Simulation summary

- SnGeSi$_{2}$O$_{8}$ (P1): rigid-ion Morse (force field) volume per atom 16.6 Å³/atom